Formula; Symmetry; Theory; Result
BiInCa₄; P4mm, #99; DFT (r2SCAN); "density 3.951 g/cm³; mean distance to the nearest neighbour 3.254 Å; lattice constant a 4.878 Å; lattice constant c 8.550 Å; mean distance from the In site to its 9 nearest neighbours 3.394 Å"
Ba3Ge; P63/mcm; PBE+D3(BJ); "density 3.777 g/cm³; mean distance to the nearest neighbour 3.245 Å; lattice constant a 8.069 Å; lattice constant c 7.558 Å; mean distance from the Ge site to its 6 nearest neighbours 3.245 Å"